Computed values

With DFT-PBE, we obtain for Ge3Sn in P-4m2 a c33 of 86.19 GPa, a c44 of 41.68 GPa, a Poisson's ratio from the Hill-averaged bulk and shear moduli of 0.231, an empirically predicted hardness H_V of 5.129 GPa, a longitudinal wave velocity of the polycrystalline aggregate of 4.324 km/s and a polycrystalline shear wave velocity of 2.556 km/s.
With DFT-PBEsol, we obtain for MgF2 in P42/mnm (on the lattice of MnF2) a c33 of 110.1 GPa, a c44 of 36.71 GPa, a Poisson's ratio from the Hill-averaged bulk and shear moduli of 0.171, a longitudinal wave velocity of the polycrystalline aggregate of 5.773 km/s, a polycrystalline shear wave velocity of 3.637 km/s and a Debye temperature from elastic constants of 506.2 K. Experimentally, unstrained MgF2 (rutile, P42/mnm) has a Poisson's ratio of 0.26 (single crystal), a longitudinal speed of sound of 7.4 km/s (polycrystal) and a transverse speed of sound of 4.164 km/s (polycrystal, 298 K, ultrasonic pulse). Experimentally, unstrained MgF2 (tetragonal, P42/mnm) has a Debye temperature of 535 K (single crystal).